{"formula": "CuYMgP2", "sg": "P3m1", "case": "In_Mg, 1 in 9", "xc": "r2SCAN+SOC", "remark": "doubtful: it includes the strain energy of another functional's geometry", "substitution energy [eV]": 1.8}
{"formula": "MnCo5", "sg": "P4/mmm", "xc": "PBEsol", "remark": "doubtful", "volume [Å³ per atom]": 10}
{"formula": "AuNiBaP", "sg": "P4/nmm", "case": "(101) slab, 3.7 Å film", "xc": "r2SCAN+SOC", "ionization energy [eV]": 4.4}
{"formula": "ZnPtCu3", "sg": "C2/c", "xc": "r2SCAN", "lattice constant a [Å]": 4.541, "lattice constant b [Å]": 13.11, "lattice constant c [Å]": 4.555, "density [g/cm³]": 11.80, "mean distance to the nearest neighbour [Å]": 2.582, "β of the conventional cell [°]": 110.5}
{"formula": "Zr3ScS", "sg": "Pm-3m", "xc": "PBEsol", "volume [Å³ per atom]": 22}
{"formula": "AgLaOSe", "sg": "P4/nmm", "xc": "HSE06", "formation energy [eV per atom]": -2.2}
{"formula": "AlY", "sg": "Pm-3m", "case": "Ta_Y, 1 in 16", "xc": "SCAN", "density of states within about 0.4 eV of the Fermi level [states/eV per atom]": 0.519}
{"formula": "IrZr2", "sg": "I4/mcm", "case": "neutral Vac_Ir, 24-atom cell, Zr-rich", "xc": "PBEsol", "formation energy [eV]": 1.4}
{"formula": "Cu3Ba4O6Se", "sg": "Im-3m", "case": "neutral Ar_i, 28-atom cell", "xc": "r2SCAN", "density of states within about 0.4 eV of the Fermi level [states/eV per atom]": 0.166}
{"formula": "Au8Pd2Y", "case": "(100)-oriented slab, about 7 Å thick (on the ordered crystal's own axes), with Cu for the outermost Au", "xc": "PBEsol", "remark": "doubtful", "density of states within about 0.2 eV of the Fermi level [states/eV per atom]": 0.435}
{"formula": "Sn9Y2Sr", "sg": "P4/mmm", "case": "neutral Vac_Sn (site 3 of 4), 24-atom cell", "xc": "LDA", "density of states within about 0.4 eV of the Fermi level [states/eV per atom]": 0.503}
{"formula": "Co7Rh3", "sg": "Amm2", "case": "(110) slab, 7.8 Å film", "xc": "r2SCAN", "surface energy [J/m²]": 2.3}
{"formula": "AuYSi", "sg": "Pnma", "case": "neutral O_i, 24-atom cell", "xc": "HSE12s", "density of states within about 0.4 eV of the Fermi level [states/eV per atom]": 0.248}
{"formula": "CrNa3O4", "sg": "I-42m", "case": "(100) slab, 12.5 Å film", "xc": "r2SCAN", "magnetic moment [μB per atom]": 0.1}
{"formula": "Hf2NiGeSi", "sg": "C2/m", "xc": "PBEsol", "bulk modulus [GPa]": 169}
{"formula": "Al4Mo9Nb3", "sg": "P-4m2", "case": "neutral Mo_Al (next to 10 Mo and 2 Nb), 32-atom cell", "xc": "r2SCAN", "density of states within about 0.4 eV of the Fermi level [states/eV per atom]": 0.494}
{"formula": "NiCo5Ir", "sg": "I4mm", "xc": "MACE-MPA-0 (machine-learned potential)", "bulk modulus [GPa]": 216}
{"formula": "Al2BiLaO6", "sg": "Imm2", "case": "Si_Bi, 1 in 4", "xc": "r2SCAN", "calculated widest gap near the Fermi level [eV]": 2.078, "calculated gap between filled and empty levels [eV]": 1.582}
{"formula": "Sn4Ge6SiC", "sg": "Cm", "xc": "HSE06", "formation energy [eV per atom]": 0.3}
{"formula": "CoRb2S2", "sg": "Ibam", "case": "Sr_Rb, 1 in 12", "xc": "HSE06", "remark": "not the ground state", "calculated widest gap near the Fermi level [eV]": 1.577, "calculated gap between filled and empty levels [eV]": 1.577, "net spin moment of the cell [μB]": 17, "largest spin moment on one atom [μB]": 2.592}
{"formula": "Zn2Au2Ti", "sg": "Cmcm", "xc": "r2SCAN+SOC", "formation energy [eV per atom]": -0.3}
{"formula": "Ag2Mg4Ca", "sg": "P42/mnm", "case": "neutral Vac_Mg, 28-atom cell, from the pure elements", "xc": "PBEsol", "formation energy [eV]": 1.2}
{"formula": "CdBa2TeO6", "sg": "Fm-3m", "case": "neutral Vac_Ba, 30-atom cell, from the pure elements", "xc": "HSE06", "remark": "doubtful: it includes the strain energy of another functional's geometry", "formation energy [eV]": 10.8}
{"formula": "Al6CuNi3", "sg": "P3m1", "case": "Ga_Al (site 1 of 6), 4.17% Ga", "xc": "mBEEF", "density of states within about 0.4 eV of the Fermi level [states/eV per atom]": 0.221}
{"formula": "GaIn6P6Sb", "sg": "Cm", "xc": "r2SCAN", "lattice constant a [Å]": 7.261, "lattice constant b [Å]": 4.192, "lattice constant c [Å]": 24.22}
{"formula": "Zn4CdMgS2Se4", "sg": "P1", "xc": "PBEsol", "mean electronic relative permittivity": 6.569, "long-wavelength refractive index (mean over directions)": 2.563}
{"formula": "HfPdCu", "sg": "P4/nmm", "case": "neutral H interstitial, 24-atom cell", "xc": "BEEF-vdW", "density of states within about 0.4 eV of the Fermi level [states/eV per atom]": 0.325}
{"formula": "CdLiCsTe2", "sg": "I-4m2", "case": "(100) slab, 9.2 Å film", "xc": "HSE06", "electron affinity [eV]": 2.7}
{"formula": "IrBa6O2", "sg": "C2/m", "case": "Ca_Ba (next to 3 O), 1 in 18", "xc": "HSE06", "substitution energy [eV]": 0.0}
{"formula": "alpha-triphosphorus pentanitride", "sg": "C2/c", "case": "As_N (site 2 of 3), 1 in 20", "observed": "P3N5 (amorphous): optical gap 5.1 eV (film, approximate value)", "xc": "PBE0", "calculated widest gap near the Fermi level [eV]": 5.221, "calculated gap between filled and empty levels [eV]": 5.221}
{"formula": "Nb2TaGe2", "sg": "P4/mbm", "case": "In_Ge, 1 in 12", "xc": "PBEsol", "density of states within about 0.4 eV of the Fermi level [states/eV per atom]": 0.536}
{"formula": "Rh7Nb3", "sg": "C2/m", "xc": "HSE06", "density of states within about 0.2 eV of the Fermi level [states/eV per atom]": 0.550}